| formula | system | functional | remark | result |
|---|---|---|---|---|
| hydrogenated amorphous silicon carbonitride (SiCN:H) with 39% H (modelled as Si36N22C28H54) | reaction Si-N + H2O → Si-OH + H-N of one molecule with one Si-N bond, at one 1.75 Å bond picked for a low transition state, with the attacked Si bonded to 1 H and 3 N, and the leaving N to 3 Si at angles of 113° and 122° to the bond | PBE0-D3(BJ) on r2SCAN+rVV10 geometries | the glass is a bond-switching model | calculated Eg(Γ) before the molecule arrives 5.49 eV; calculated cell bandgap at the Γ point with the molecule adjacent, prior to reaction 5.55 eV; calculated zone-center band gap of the reacted supercell 5.63 eV |
| borophosphosilicate glass (BPSG) with 3 B and 2 P atoms per 14 Si atoms (Si28B6P4O75 cell) | reaction B-O + H2O → B-OH + H-O of one molecule with one B-O bond, at one 1.36 Å bond picked for a low transition state, with the attacked B bonded to 3 O, and the leaving O to 1 B and 1 Si at an angle of 160° to the bond | PBE0-D3(BJ) on r2SCAN+rVV10 geometries | the glass is a bond-switching model | calculated Eg(Γ) before the molecule arrives 7.63 eV; calculated cell bandgap at the Γ point with the molecule adjacent, prior to reaction 7.58 eV; calculated Γ-point band gap of the cell at the transition state 7.60 eV; calculated zone-center band gap of the reacted supercell 7.86 eV |
| a-SiBCN (8 at.% H, Si28B24N54C8H10 supercell) | reaction B-N + HF → B-F + H-N of one molecule with one B-N bond, at one 1.43 Å bond picked as typical, with the attacked B bonded to 3 N, and the leaving N to 3 B at angles of 111° and 123° to the bond | PBE0-D3(BJ) on r2SCAN+rVV10 geometries | the glass is a bond-switching model; this glass's gap and easiest reactions may be those of defects | calculated Eg(Γ) before the molecule arrives 4.09 eV; calculated cell bandgap at the Γ point with the molecule adjacent, prior to reaction 4.11 eV |